DFT results

Within r²SCAN+D3(BJ)-ATM, In$_2$Al$_3$GaP$_6$ [P1, No. 1] (remark: doubtful: it includes the strain energy of another functional's geometry) is found to have an energy of mixing from InAl2P3 and InGa2P3 in the Cc structure of 0.795 meV/atom.

Within SOGGA11-X, InAlGaP$_3$ [Cc, No. 9] (remark: doubtful: it includes the strain energy of another functional's geometry) is found to have an energy of mixing from InAl2P3 and InGa2P3 in the Cc structure of 1.247 meV/atom.